Calculated properties

r2SCAN+rVV10 predicts that a short-circuited capacitor of tetragonal P4mm BaTiO₃(001) with Ni-terminated NiAl(001) electrodes (16 cation planes thick, ending in TiO2 below and BaO above, CsCl-type NiAl strained to fit the film, abrupt single-domain model, polarized toward the top interface, at the interface that the polarization points toward) (remark: not checked against measurements) has a density of atomic contacts across the interface between film-side Ba and electrode-side Ni of 31.8 per nm², a shortest Ba(film)–Ni(electrode) distance of 2.89 Å and a mean contact distance d(Ba_film–Ni_electrode) of 3.72 Å.